sodalite-type Mg₄P₆N₁₂S, As(S) by HSE06 hybrid DFT => transition level above valence band (+3/+1) 0.36 eV, transition level below conduction band (+3/+1) 5.99 eV, transition level above valence band (+1/0) 1.13 eV, transition level below conduction band (+1/0) 5.22 eV, transition level above valence band (0/-1) 2.39 eV, transition level below conduction band (0/-1) 3.96 eV
ordered MgTe₀.₂₅Se₀.₇₅ (space group R3m), V(Te), growth conditions most conducive to defect formation by r2SCAN+rVV10 with HSE06 band edges => formation energy with Fermi level at valence band top (charge +2) -0.49 eV, formation energy with Fermi level at valence band top (charge +1) 0.30 eV, formation energy with Fermi level at valence band top (charge 0) 1.16 eV, formation energy with Fermi level at valence band top (charge -1) 3.66 eV, formation energy with Fermi level at valence band top (charge -2) 6.82 eV
beta-BiNbO₄, Nb(Bi), 2i site at (0.22, 0.17, 0.13) by HSE06 hybrid DFT => transition level above valence band (+2/+1) 3.00 eV, transition level below conduction band (+2/+1) 0.85 eV, transition level above valence band (+1/0) 3.23 eV, transition level below conduction band (+1/0) 0.61 eV
chalcopyrite BeSnAs₂ (space group I4̄2d), V(Be), growth conditions most conducive to defect formation by r2SCAN with HSE06 band edges => formation energy with Fermi level in mid gap 1.40 eV
InTe (space group R3̄m), F(Te) by HSE06 hybrid DFT => transition level above valence band (+1/-1) 0.37 eV, transition level below conduction band (+1/-1) 0.59 eV
CuBeGaSe₃ (space group Cm), Al(Be) by HSE06 hybrid DFT (remark: further charges may be stable) => transition level above valence band (+1/0) 1.77 eV, transition level below conduction band (+1/0) 0.02 eV
BN (space group F-43m), C on N's site next to O on N's site by HSE06 hybrid DFT => net spin moment (charge +1) 1 μB, net spin moment (charge 0) 0 μB
Li8PbO6 (space group R-3), (0001) surface, ending in 3 Li over 3 O by r2SCAN meta-GGA => empty surface states below conduction bottom 0.17 eV, tensile surface stress averaged over directions 1.6 N/m